First-principles data

Crystal & System & Theory & Remark & 2D density of O(film)···Pt(electrode) close contacts [per nm²] & Minimum distance between O in the film and Pt in the electrode [Å] & Mean interfacial bond length between film O and electrode Pt [Å] & 2D density of Ti(film)···Pt(electrode) close contacts [per nm²] & Minimum distance between Ti in the film and Pt in the electrode [Å] & Mean interfacial bond length between film Ti and electrode Pt [Å] \\
\hline
shorted capacitor of tetragonal (P4mm) PbTiO$_{3}$ (001) on SrO-ended SrRuO$_{3}$(001) and under Pt(001) & 17 cation planes thick, ending in TiO2, cubic perovskite SrRuO3 and fcc Pt strained to fit the film, abrupt single-domain model, polarized away from the top interface, reached by spontaneous reversal from the opposite polarity, at the interface that the polarization points away from & r²SCAN+rVV10 & not checked against measurements; the film reconstructed here & 13.3 & 2.09 & 2.09 & 26.6 & 3.01 & 3.01 \\